Calculated properties

When Cr5Si3 (I4/mcm) is calculated with DFT-r2SCAN, the rms thermal displacement of Cr atoms parallel to c at 298 K is 0.064 angstrom, the rms vibrational amplitude of chromium in a direction perpendicular to c at 298 K is 0.059 angstrom, the rms thermal displacement of Si atoms parallel to c at 298 K is 0.068 angstrom and the rms vibrational amplitude of silicon in a direction perpendicular to c at 298 K is 0.061 angstrom.
We ran DFT-r2SCAN on SbO₂F (No. 15) and found that its rms vibrational amplitude of Sb in the a direction at 298 K is 0.063 angstrom, its rms vibrational amplitude of Sb in the b direction at 298 K is 0.058 angstrom, its rms thermal displacement of Sb atoms parallel to c at 298 K is 0.054 angstrom, its rms vibrational amplitude of O in the a direction at 298 K is 0.091 angstrom, its rms vibrational amplitude of O in the b direction at 298 K is 0.077 angstrom and its rms thermal displacement of O atoms parallel to c at 298 K is 0.072 angstrom.
We ran DFT-r2SCAN on BiAu3O6 (C2/m) and found that its rms vibrational amplitude of O in the a direction at 298 K is 0.110 angstrom, its rms vibrational amplitude of O in the b direction at 298 K is 0.082 angstrom and its rms thermal displacement of O atoms parallel to c at 298 K is 0.130 angstrom.
We ran DFT-r2SCAN on Zr₂Pt₂GaSb (No. 122) and found that its rms thermal displacement of Zr atoms parallel to c at 298 K is 0.063 angstrom, its rms vibrational amplitude of zirconium in a direction perpendicular to c at 298 K is 0.064 angstrom, its rms thermal displacement of Pt atoms parallel to c at 298 K is 0.066 angstrom, its rms vibrational amplitude of platinum in a direction perpendicular to c at 298 K is 0.066 angstrom, its rms thermal displacement of Ga atoms parallel to c at 298 K is 0.073 angstrom and its rms vibrational amplitude of gallium in a direction perpendicular to c at 298 K is 0.077 angstrom.
We ran DFT-r2SCAN on AgGaAl4S8 (P-42m) and found that its rms thermal displacement of Ag atoms parallel to c at 298 K is 0.118 angstrom, its rms vibrational amplitude of silver in a direction perpendicular to c at 298 K is 0.173 angstrom, its rms thermal displacement of Ga atoms parallel to c at 298 K is 0.092 angstrom, its rms vibrational amplitude of gallium in a direction perpendicular to c at 298 K is 0.097 angstrom, its rms thermal displacement of Al atoms parallel to c at 298 K is 0.103 angstrom and its rms vibrational amplitude of aluminum in a direction perpendicular to c at 298 K is 0.093 angstrom.
When BiInTe (Pnma) is calculated with r²SCAN+rVV10, the rms vibrational amplitude of Te in the a direction at 298 K is 0.122 angstrom, the rms vibrational amplitude of Te in the b direction at 298 K is 0.118 angstrom and the rms thermal displacement of Te atoms parallel to c at 298 K is 0.137 angstrom.
When NiMnS4 (C2/m) is calculated with r²SCAN+rVV10, the rms vibrational amplitude of S in the a direction at 298 K is 0.103 angstrom, the rms vibrational amplitude of S in the b direction at 298 K is 0.084 angstrom and the rms thermal displacement of S atoms parallel to c at 298 K is 0.087 angstrom.
When CaZnTi₂O₆ (No. 15) is calculated with DFT-r2SCAN, the rms vibrational amplitude of Ca in the a direction at 298 K is 0.123 angstrom, the rms vibrational amplitude of Ca in the b direction at 298 K is 0.086 angstrom, the rms thermal displacement of Ca atoms parallel to c at 298 K is 0.079 angstrom, the rms vibrational amplitude of Zn in the a direction at 298 K is 0.103 angstrom, the rms vibrational amplitude of Zn in the b direction at 298 K is 0.092 angstrom and the rms thermal displacement of Zn atoms parallel to c at 298 K is 0.079 angstrom.
We ran DFT-r2SCAN on K6Si2O7 (P21/c) and found that its rms vibrational amplitude of O in the a direction at 298 K is 0.133 angstrom, its rms vibrational amplitude of O in the b direction at 298 K is 0.121 angstrom and its rms thermal displacement of O atoms parallel to c at 298 K is 0.137 angstrom.
When LaCO (C2/m) is calculated with DFT-r2SCAN, the rms vibrational amplitude of O in the a direction at 298 K is 0.087 angstrom, the rms vibrational amplitude of O in the b direction at 298 K is 0.092 angstrom and the rms thermal displacement of O atoms parallel to c at 298 K is 0.095 angstrom.
When sodium pyrosulfate (No. 2) is calculated with DFT-r2SCAN, the rms vibrational amplitude of O in the a direction at 298 K is 0.137 angstrom, the rms vibrational amplitude of O in the b direction at 298 K is 0.137 angstrom and the rms thermal displacement of O atoms parallel to c at 298 K is 0.137 angstrom.
When chalcopyrite BeSiN2 (I-42d) is calculated with DFT-r2SCAN, the rms thermal displacement of Be atoms parallel to c at 298 K is 0.065 angstrom, the rms vibrational amplitude of beryllium in a direction perpendicular to c at 298 K is 0.064 angstrom, the rms thermal displacement of Si atoms parallel to c at 298 K is 0.046 angstrom, the rms vibrational amplitude of silicon in a direction perpendicular to c at 298 K is 0.048 angstrom, the rms thermal displacement of N atoms parallel to c at 298 K is 0.053 angstrom and the rms vibrational amplitude of nitrogen in a direction perpendicular to c at 298 K is 0.053 angstrom.
We ran DFT-r2SCAN on Sr₂Fe₃O₃S₂ (No. 55) and found that its rms vibrational amplitude of O in the a direction at 298 K is 0.091 angstrom, its rms vibrational amplitude of O in the b direction at 298 K is 0.100 angstrom, its rms thermal displacement of O atoms parallel to c at 298 K is 0.079 angstrom, its rms vibrational amplitude of S in the a direction at 298 K is 0.096 angstrom, its rms vibrational amplitude of S in the b direction at 298 K is 0.094 angstrom and its rms thermal displacement of S atoms parallel to c at 298 K is 0.082 angstrom.
We ran r²SCAN+rVV10 on AgCd₂AlSe₄ (No. 121) and found that its rms thermal displacement of Ag atoms parallel to c at 298 K is 0.194 angstrom, its rms vibrational amplitude of silver in a direction perpendicular to c at 298 K is 0.181 angstrom, its rms thermal displacement of Cd atoms parallel to c at 298 K is 0.149 angstrom, its rms vibrational amplitude of cadmium in a direction perpendicular to c at 298 K is 0.145 angstrom, its rms thermal displacement of Al atoms parallel to c at 298 K is 0.110 angstrom and its rms vibrational amplitude of aluminum in a direction perpendicular to c at 298 K is 0.115 angstrom.
When CdSeO₄·H₂O (No. 14) is calculated with DFT-r2SCAN, the rms vibrational amplitude of Cd in the a direction at 298 K is 0.120 angstrom, the rms vibrational amplitude of Cd in the b direction at 298 K is 0.117 angstrom, the rms thermal displacement of Cd atoms parallel to c at 298 K is 0.120 angstrom, the rms vibrational amplitude of H in the a direction at 298 K is 0.161 angstrom, the rms vibrational amplitude of H in the b direction at 298 K is 0.165 angstrom and the rms thermal displacement of H atoms parallel to c at 298 K is 0.183 angstrom.
When Bi₂Ta₃S₆ (No. 193) is calculated with DFT-r2SCAN, the rms thermal displacement of Bi atoms parallel to c at 298 K is 0.099 angstrom, the rms vibrational amplitude of bismuth in a direction perpendicular to c at 298 K is 0.118 angstrom, the rms thermal displacement of Ta atoms parallel to c at 298 K is 0.069 angstrom, the rms vibrational amplitude of tantalum in a direction perpendicular to c at 298 K is 0.067 angstrom, the rms thermal displacement of S atoms parallel to c at 298 K is 0.075 angstrom and the rms vibrational amplitude of sulfur in a direction perpendicular to c at 298 K is 0.076 angstrom.